compound  space group  theory  remark  calculated band gap [eV]  expt.
K2BaHgTe2  P-3m1  G0W0 with spin-orbit coupling  -  2.18  -
Fe2VAl  R3m  HSE06  -  0.71  -
orthorhombic Sc3CrC3  Cmcm, orthorhombic  r2SCAN  -  0.00  -
CuCrP2S6  P21/c  HSE06  -  2.31  -
monoclinic KInNb2B4O12  Pc, monoclinic  HSE06  -  3.80  -
PtMo12S24  P3m1  HSE06+D3  -  1.00  -
triclinic LiNb8O16  P-1, triclinic  r²SCANh  -  0.19  -
Bi2Zn2Sb4Te4Se2S5  P-3m1  HSE06  -  0.80  -
tetragonal Sr2HfGeO6  I4/m, tetragonal  HSE06  -  6.40  -
monoclinic TlNdP2S7  P21/c, monoclinic  r²SCAN+rVV10  4f levels left out  2.71  -
triclinic AgBi8Sc7(BO3)16  P-1, triclinic  r²SCANh  -  1.55  -
double perovskite Sr2CdWO6  P21/c, monoclinic  HSE06  -  4.69  -
CaAu3Ta9Nb2O30  R3  r2SCAN  -  1.50  -
tetragonal Na5ErMo4O16  I41/a, tetragonal  GW (G0W0@r²SCAN)  4f levels left out  6.45  -
rhombohedral BeReON2H  R3m, rhombohedral  r²SCAN+rVV10  -  0.71  -
GaN  P4/nmm  HSE06  -  2.08  GaN (adamantine): band gap = 3.4 eV (300 K)